crystal & case & functional & remark & core-level C 1s binding energy (from the vacuum level of the adsorbate-free surface, calibrated to one measured line) [eV] \\
\hline
Si$_{0.5}$Ge$_{0.5}$(100)-(2×1) with the dangling bond of every dimer atom saturated by one H & C atom (in C5H9O2; bonded to H and 2 C) of reacted acetylacetone (enol) (turned into C5H9O2 (with H from the slab, on Si)), surface coverage 0.82 nm⁻² & PBEsol ΔSCF on r²SCAN+rVV10 geometries & one random arrangement of the alloy; other products may be lower & 288.41 \\